Within r2SCAN+rVV10, the reaction O-H* + InMe3 → O-InMe2* + CH4 (InMe3 = trimethylindium) at a full inhibitor layer of butanethiol (bound by BuSH + OH* → C4H9S* + H2O; 3.3 per nm²) on amorphous HfO2 with 6.7×10¹⁴ OH/cm² (1.19 nm² supercell) (remark: one patch of a glass that a learned potential made) is found to have a q_Bader of the reacting O atom at the transition state of -1.29 e, a q_Bader of the reacting H atom at the transition state of 0.48 e, a q_Bader of the reacting In atom at the transition state of 1.30 e and a q_Bader of the reacting C atom at the transition state of -0.49 e.